C₄H₁₂I₃O₂S₂Tl (C2/c) by r2SCAN+rVV10 -> electrons per atom (filled shells, I 5p) 5.3, band centre from the valence band top (filled shells, I 5p) -0.74 eV
Fe₆Ge₂C (P4/mmm) by r2SCAN -> electrons per atom (filled shells, Fe 3d) 6.7, band centre from the Fermi level (filled shells, Fe 3d) -2.90 eV, electrons per atom (filled shells, Ge 4s) 1.5, band centre from the Fermi level (filled shells, Ge 4s) -9.88 eV, electrons per atom (filled shells, Ge 4p) 3.2, band centre from the Fermi level (filled shells, Ge 4p) -4.43 eV
ordered YIn₀.₇₅Al₀.₂₅ (P4/mmm) by r2SCAN -> electrons per atom (filled shells, Y 4d) 2.1, band centre from the Fermi level (filled shells, Y 4d) -2.08 eV, electrons per atom (filled shells, In 5s) 1.2, band centre from the Fermi level (filled shells, In 5s) -5.96 eV, electrons per atom (filled shells, In 5p) 2.2, band centre from the Fermi level (filled shells, In 5p) -2.29 eV
TlHP2O7 (P21/c) by r2SCAN -> electrons per atom (filled shells, P 3p) 1.1, band centre from the valence band top (filled shells, P 3p) -5.26 eV, electrons per atom (filled shells, O 2p) 5.0, band centre from the valence band top (filled shells, O 2p) -2.74 eV
InRhNi₂Sc₄ (R3̄m) by r2SCAN -> electrons per atom (filled shells, Sc 3d) 1.9, band centre from the Fermi level (filled shells, Sc 3d) -2.09 eV, electrons per atom (filled shells, Ni 3d) 8.8, band centre from the Fermi level (filled shells, Ni 3d) -1.93 eV, electrons per atom (filled shells, Rh 4d) 8.4, band centre from the Fermi level (filled shells, Rh 4d) -2.95 eV
SnAgF₆ (P1̄) by r2SCAN -> electrons per atom (filled shells, F 2p) 5.6, band centre from the valence band top (filled shells, F 2p) -2.91 eV
PbOHAt (Pnma) by r2SCAN -> electrons per atom (filled shells, Pb 6s) 1.9, band centre from the valence band top (filled shells, Pb 6s) -6.73 eV, electrons per atom (filled shells, Pb 6p) 1.2, band centre from the valence band top (filled shells, Pb 6p) -2.81 eV, electrons per atom (filled shells, O 2p) 4.9, band centre from the valence band top (filled shells, O 2p) -4.13 eV
Nd₅Sb₃ (P6₃/mcm) by r2SCAN+rVV10 -> electrons per atom (filled shells, Nd 5d) 2.3, band centre from the Fermi level (filled shells, Nd 5d) -1.68 eV, electrons per atom (filled shells, Sb 5s) 1.5, band centre from the Fermi level (filled shells, Sb 5s) -9.48 eV, electrons per atom (filled shells, Sb 5p) 3.7, band centre from the Fermi level (filled shells, Sb 5p) -2.74 eV
MoFeO₄F (P4/nmm) by r2SCAN+U -> electrons per atom (filled shells, F 2p) 5.7, band centre from the valence band top (filled shells, F 2p) -3.18 eV
Co₃MgP₈O₂₄ (C2) by r2SCAN+U -> electrons per atom (filled shells, Co 3d) 7.2, band centre from the valence band top (filled shells, Co 3d) -2.15 eV, electrons per atom (filled shells, P 3p) 1.1, band centre from the valence band top (filled shells, P 3p) -6.57 eV, electrons per atom (filled shells, O 2p) 5.0, band centre from the valence band top (filled shells, O 2p) -3.93 eV
InBa₄O₂ (Ima2) by r2SCAN+rVV10 -> electrons per atom (filled shells, O 2p) 5.3, band centre from the Fermi level (filled shells, O 2p) -3.70 eV
Ba₃SiO (Imma) by r2SCAN+rVV10 -> electrons per atom (filled shells, Ba 5p) 5.9, band centre from the valence band top (filled shells, Ba 5p) -13.93 eV, electrons per atom (filled shells, Si 3p) 4.2, band centre from the valence band top (filled shells, Si 3p) -0.98 eV, electrons per atom (filled shells, O 2p) 5.3, band centre from the valence band top (filled shells, O 2p) -3.72 eV